amorphous SiO₂ surface bearing 4.1 OH groups per nm², BCl3 adsorbed, 1.45 nm² surface unit cell by HSE06-D3(BJ)//r2SCAN+rVV10 (remark: not checked against measurements; one patch of a glass that a learned potential made; the slab has a lower form) -> molecular adsorption energy (negative if bound) -0.87 eV